According to r2SCAN molecular dynamics, the recoil ejection of Co from the surface of bare Co(0001) (kick 50° from the outward normal at a random open azimuth to the Co atom, which has 9 Co-Co bonds to the surface and is outermost, 0.63 nm² cell at 0 K, one trajectory after a recoil of 8.514 eV) has a force pulling the Co back (at 117.78 fs) of 1.08 eV/Å, a force pulling the Co back (at 148.63 fs) of 0.73 eV/Å and a force pulling the Co back (at 194.07 fs) of 0.36 eV/Å.